DFT results

Formula	Space group	Functional	Effective mass of electrons [m_0]
CsRb2K3TeS2Se3	P1	HISS	0.39